We ran r²SCAN+rVV10 on Hg3CdAs2I2 [Pmc21, #26] and found that its m*_DOS,e is 0.18 m_0, its minimum directional electron effective mass is 0.08 m_0, its m*_e along the heaviest axis is 0.29 m_0, its splitting between the lowest and next conduction bands at the conduction band minimum is 1.05 eV, its hole density-of-states effective mass is 2.68 m_0 and its hole effective mass in the lightest direction is 0.24 m_0. We ran RPBE on NiCu5Al6 [P-3m1, #164] (compare: mixture) and found that its V_RPBE is 13.45 A^3/atom and its ΔE_f (RPBE) is -0.240 eV/atom. When LuYAu2 [Fm-3m] (wavelength: 633, thickness: 10) is calculated with DFT-PBEsol, the minimum plasma frequency over polarization directions is 5.33 eV, the middle principal plasma frequency normalised by the highest is 1, the optical reflectivity at a wavelength of 633 nm is 55 %, the −ε_1/ε_2 at 633 nm is 0.73, the CIE L* is 70 and the redness (a*) is 9. We ran G0W0 with spin-orbit coupling on Cs2HgF4 [I4/mmm, #139] and found that its calculated bandgap energy is 4.73 eV. We ran r²SCAN+rVV10 on KBeBr3 [C2/m, #12] and found that its atomic volume is 29.6 A^3/atom. When Mo2P3 [P-6m2, #187] is calculated with r²SCAN, quasi-harmonic to first order, the r²SCAN orientation-averaged coefficient of linear thermal expansion at room temperature is 4.8 ppm/K, the average linear thermal expansion coefficient from 300 to 1000 K calculated with r2SCAN is 5.5 ppm/K, the mode-averaged Grüneisen parameter at room temperature calculated with the r²SCAN functional is 1.09 and the r2SCAN thermal pressure coefficient at room temperature is 2.41 MPa/K. When Li5InB4 [P2/m] is calculated with a calculation of the electrons' pair interaction (RPA screening on LDA's bands), the electron-electron repulsion parameter μ is 0.26. When CsAgBr2 [Cmcm] is calculated with DFT-r2SCAN, the E_form is -1.25 eV/atom.